Simulation summary

Crystal; Case; Functional; Remark; Distance from the film's outermost cations to the electrode's first plane [Å]; Buckling of the electrode's first plane [Å]; Bader charge of the nearer half of the electrode [e/nm²]; Mean Bader charge of the film's outermost N [e]; Greatest height of the film's N beyond its outermost cations [Å]
wurtzite Al0.86B0.14N(0001) capacitor with shorted WSi2(110) electrodes; 8 cation planes thick, ordered alloy with zigzag chains of the rarer cation, tetragonal WSi2 strained to fit the film, single domain, at the interface that the polarization points away from; r2SCAN+rVV10; "not checked against measurements; an interface reacted"; 2.73; 0.67; 5.10; -2.24; 1.10